We ran B2GP-PLYP-D3(BJ)//ωB97X-D3(BJ) on the Cl-loss channel forming SeO⁻ in DEA to gaseous SeOCl (remark: not checked against measurements) and found that its reaction threshold energy from thermochemistry at 0 K is 0.84 eV.
When an In atom (bonded to 6 O; 3.99 Å from the defect) at an O vacancy holding one H (charge +1; as H on metal; the missing O was bonded to 1 In and 3 Zn; nearest metals Zn at 2.0 Å, Zn at 2.0 Å, In at 2.4 Å, Zn at 2.4 Å and Zn at 3.2 Å) in amorphous In-Zn mixed oxide with a molar In-to-Zn ratio of 1:3 is calculated with LAK on r2SCAN geometries (remark: such values missed their lab check, which had only other elements; a learned potential made the glass), the C_Q(¹¹⁵In) is 114 MHz.
When a Ba-for-Ga substitution in zinc-blende GaAs (atoms exchanged with reservoirs of the pure elements) is calculated with r2SCAN with HSE06 band edges (remark: not converged with the cell's size; not checked against measurements), the formation energy (E_F = E_g/2) is 1.65 eV and the favored charge state for the Fermi level at the gap center is -1 e.
When the surface reaction SiI3CH3* → CH3* + SiI3* on the Si termination of TiSi(210) indexed with b < c < a is calculated with r2SCAN+rVV10//rev-vdW-DF2 (remark: not checked against measurements; an adsorbate has partly split), the reaction energy with each species adsorbed separately is 0.24 eV.
We ran LAK on r2SCAN geometries on a Ga atom (bonded to 4 O; 3.66 Å from the defect) at an O vacancy holding one H (charge +1; as H on metal; the missing O was bonded to 2 Ga and 2 Zn; nearest metals Ga at 1.7 Å, Zn at 2.5 Å, Zn at 2.7 Å, Zn at 3.4 Å and Ga at 3.6 Å) in amorphous Ga-Zn mixed oxide with a molar Ga-to-Zn ratio of 1:2 (remark: such values missed their lab check; a learned potential made the glass; includes a lasting rearrangement of the glass) and found that its quadrupole interaction constant C_Q of the ⁷¹Ga nucleus is 29.7 MHz.
When an O atom (neighbours Zn at 1.95 Å (which has 5 O), In at 2.07 Å (5 O), In at 2.08 Å (6 O)) in amorphous InGaZnO4 (no defects, quench #7, broadening = 1 eV, energy calibrated to expt. ZnO peak) is calculated with r2SCAN with a full core hole (remark: such values missed their lab check; a learned potential made the glass), the position of the 5th of 5 absorption peaks at the O K edge is 547.1 eV.
When initially bare Al(111), after adsorbing 14.5 N per nm² (0.83 nm² cell) is calculated with r2SCAN+rVV10 (remark: a rebuilt layer, which a real surface needn't reach), the mean net atomic charge (Bader) before modification, surface Al that gains 3 added N neighbours is 0.01 e, the post-modification mean Bader charge of surface Al bound to 3 added N is 2.40 e, the initial mean bond distance to back-bonded Al neighbors, intact bonds, for surface Al that takes up 3 added N is 2.830 Å and the mean bond distance from surface Al carrying 3 added N to its back-bonded Al neighbors, intact bonds, after modification is 2.944 Å.
When the band of the C-H stretch of CH bonded to three C (4 modes per cell) at the reacting site after the step C-H* + MoO2Cl2 → C-MoO2Cl* + HCl on H/diamond(111) (one H on each outermost C) (computational cell 0.9 nm² in area) is calculated with PBEsol (remark: not checked against measurements; the product may have lower forms), the IR intensity per cell from the dynamic dipole normal to the surface is 5.8 km/mol.
We ran PBEsol on rescaled r2SCAN geometries on a free-standing (110) slab, 0.64 nm thick, of AlIr (space group Pm-3m) (thickness: 3 atomic layers, top-side adsorbate: ordered H at 7.9 atoms/nm², temperature: 300 K, transport direction: [001]) (remark: not checked against measurements) and found that its conductance per unit width in the ballistic limit (Fermi energy shifted by -0.2 eV) is 7.80 G₀/nm, its conductance per unit width in the ballistic limit (Fermi energy shifted by -0.1 eV) is 7.97 G₀/nm, its conductance per unit width in the ballistic limit (Fermi energy shifted by +0.1 eV) is 6.59 G₀/nm and its conductance per unit width in the ballistic limit (Fermi energy shifted by +0.2 eV) is 6.12 G₀/nm.
When the gas-phase dissociation SiMeBr → SiBr + CH3 is calculated with B2GP-PLYP-D3(BJ)//ωB97X-D3(BJ) (remark: not checked against measurements), the ΔE_diss(0 K) is 3.00 eV.
We ran rev-vdW-DF2//r2SCAN+rVV10 on tetrakis(dimethylamido)hafnium adsorbed on a full inhibitor layer of pivalic acid (bound by tBuCOOH → C5H9O2* + ½ H2; 3.8 per nm²) on bare Ru(0001) (1.57 nm² cell) (remark: not checked against measurements) and found that its molecular adsorption energy (negative if bound) is -0.57 eV.
When wurtzite GaN alloyed with Sc at 33.3% of the cation sites ((0001)-oriented film at 0% biaxial strain, single Ga32Sc16N48 special quasirandom structure, monodomain) is calculated with r2SCAN+rVV10 (remark: this method missed its lab check), the d33,f (clamped film, out-of-plane) is 7.49 pm/V.
We ran r2SCAN+rVV10 on P21/c Hf0.5Zr0.5O2 with 3.12% of the cations replaced by Cd, charge-balanced by O vacancies at 1.56% site concentration (relaxed lattice parameters and positions (zero stress), one Zr16Hf15CdO63 SQS, no configurational averaging) and found that its cell angle beta is 99.3 ° and its crystal volume per cation-sublattice site is 34.80 Å^3.
When an O atom (bonded to 3 Ga at 1.85 to 2.01 Å) (the higher in coupling of 2 such) in amorphous Ga2O3 (no defects, quench #4) is calculated with r2SCAN with semicore states (remark: such values missed their lab check; a learned potential made the glass), the oxygen-17 quadrupolar coupling C_Q is 4.39 MHz.
We ran r2SCAN+rVV10 on a Si dangling bond backed by two Si and one Ge near the interface of the HfO2/SiO2 stack on Si0.5Ge0.5(001) strained to Si (0.6 Å into the Si0.5Ge0.5 from interface 4, the lower (001) face of Si0.5Ge0.5 against SiO2, total charge 0, reaction: Si• + H2 → Si-H + H) (remark: one path at one site in one model; the released atom ends up bonded, not free; the same calculation in HSE06 missed its lab check) and found that its activation barrier in the forward direction is 0.98 eV.
We ran rev-vdW-DF2//r2SCAN+rVV10 on the etch step (*O)3Si(OH) + HI(g) → (*O)3SiI + H2O(g) (HI replacing OH) on α-cristobalite SiO2(101) with 4.9 Q3 silanols per nm² (periodic surface cell, 1.63 nm² in area) (remark: not checked against measurements) and found that its adsorption energy of the reactant in the initial state, negative when bound is -0.27 eV, its ΔE_rxn (separated reactants → separated products) is 0.44 eV, its overall reaction energy at the most favorable site found, separated reactants to separated products is 0.37 eV, its reaction energy from the separated reactants to the adsorbed products, before desorption is -0.07 eV and its desorption energy of the gaseous reaction product is 0.51 eV.